We ran PBE0-D3(BJ) on the gas-phase reaction Sc(NHMe)3 → Sc(NHMe)2 + NHMe and found that its length of the Sc-N bond to the dissociating ligand before dissociation is 1.997 Å, its cumulative Wiberg-Mayer bond order of the leaving ligand to the remaining fragment is 0.92, its relaxed force constant of the bond that breaks is 257 N/m, its total Bader charge of the departing ligand in the reactant complex is -0.66 e and its vertical bond dissociation energy, electronic energy only is 392 kJ/mol.
We ran PBE0-D3(BJ) on the gas-phase reaction Sc(acnac)3 → Sc(acnac)2 + acnac (acnac: 4-methylamino-3-penten-2-onato) and found that its length of the Sc-N bond to the dissociating ligand before dissociation is 2.257 Å, its length of the Sc-O bond to the dissociating ligand before dissociation is 2.075 Å, its cumulative Wiberg-Mayer bond order of the leaving ligand to the remaining fragment is 0.81, its total Bader charge of the departing ligand in the reactant complex is -0.73 e and its vertical bond dissociation energy, electronic energy only is 578 kJ/mol.
When the gas-phase reaction ScCl2(NH2) → ScCl2 + NH2 is calculated with PBE0-D3(BJ), the length of the Sc-N bond to the dissociating ligand before dissociation is 1.941 Å, the cumulative Wiberg-Mayer bond order of the leaving ligand to the remaining fragment is 1.10, the relaxed force constant of the bond that breaks is 314 N/m, the total Bader charge of the departing ligand in the reactant complex is -0.58 e and the vertical bond dissociation energy, electronic energy only is 428 kJ/mol.